At the DFT-r2SCAN level, Ta4Nb4Rh (space group I4/mmm) shows an average volume of tantalum atoms by Bader partitioning of 17.4 Å³, an average volume of niobium atoms by Bader partitioning of 16.8 Å³ and an average volume of rhodium atoms by Bader partitioning of 19.8 Å³.
According to r2SCAN+rVV10, C10H8O4N6 (space group P-1) has an average volume of carbon atoms by Bader partitioning of 8.4 Å³, an average volume of hydrogen atoms by Bader partitioning of 6.1 Å³, an average volume of oxygen atoms by Bader partitioning of 15.4 Å³ and an average volume of nitrogen atoms by Bader partitioning of 13.9 Å³.
At the r2SCAN+rVV10 level, Y2Te3 (space group P21/m) shows an average volume of yttrium atoms by Bader partitioning of 16.5 Å³ and an average volume of tellurium atoms by Bader partitioning of 47.4 Å³.
According to r2SCAN+rVV10, CsLiBeBr4 (space group P21/m) has an average volume of cesium atoms by Bader partitioning of 37.7 Å³, an average volume of lithium atoms by Bader partitioning of 4.0 Å³, an average volume of beryllium atoms by Bader partitioning of 2.1 Å³ and an average volume of bromine atoms by Bader partitioning of 38.9 Å³.
According to DFT-r2SCAN, Mg4PdGa3 (space group Pmm2) has an average volume of magnesium atoms by Bader partitioning of 6.8 Å³, an average volume of palladium atoms by Bader partitioning of 31.1 Å³ and an average volume of gallium atoms by Bader partitioning of 29.1 Å³.
At the DFT-r2SCAN level, Rb3HgF6 (space group P21/c) shows an average volume of rubidium atoms by Bader partitioning of 26.6 Å³, an average volume of mercury atoms by Bader partitioning of 15.9 Å³ and an average volume of fluorine atoms by Bader partitioning of 17.7 Å³.
At the DFT-r2SCAN level, K2PdS8O26 (space group P-1) shows an average volume of potassium atoms by Bader partitioning of 20.4 Å³, an average volume of palladium atoms by Bader partitioning of 18.5 Å³, an average volume of sulfur atoms by Bader partitioning of 4.1 Å³ and an average volume of oxygen atoms by Bader partitioning of 16.7 Å³.
At the r2SCAN+U level, green phase BaDy2CuO5 shows an average volume of barium atoms by Bader partitioning of 22.6 Å³, an average volume of dysprosium atoms by Bader partitioning of 12.9 Å³, an average volume of copper atoms by Bader partitioning of 9.7 Å³ and an average volume of oxygen atoms by Bader partitioning of 12.9 Å³.